{"compound": "Ag2FeCrO4", "space_group": "#164", "method": "r2SCAN+U", "net magnetic moment μ [Bohr magnetons per atom]": 0.4}
{"compound": "Cs3MgMn2Cl9", "space_group": "R3m", "method": "r2SCAN+U+rVV10", "net magnetic moment μ [Bohr magnetons per atom]": 0.0}
{"compound": "ScZrCoGe2", "space_group": "#12", "method": "r2SCAN meta-GGA", "net magnetic moment μ [Bohr magnetons per atom]": 0.0}
{"compound": "MnCr2MoO8", "space_group": "#65", "method": "r2SCAN+U", "net magnetic moment μ [Bohr magnetons per atom]": 0.8}
{"compound": "Sr4Mn2O7", "space_group": "#14", "method": "r2SCAN+U", "net magnetic moment μ [Bohr magnetons per atom]": 0.0}
{"compound": "Bi2CuPdO6", "space_group": "P21/c", "method": "r2SCAN+U", "net magnetic moment μ [Bohr magnetons per atom]": 0.0}
{"compound": "Y6CoSn2", "space_group": "#44", "method": "r2SCAN meta-GGA", "net magnetic moment μ [Bohr magnetons per atom]": 0.2}
{"compound": "BaRhNpS3", "space_group": "#11", "method": "r2SCAN meta-GGA", "net magnetic moment μ [Bohr magnetons per atom]": 0.6}